When Li3PSeS3 (Cm) is calculated with PBE, the average volume per atom is 20.8 Å^3/atom.
When Ag1 Cl2 Li1 (P4/mmm) is calculated with MACE-MPA-0+D3(BJ) (machine-learned potential), the average volume per atom is 19.5 Å^3/atom.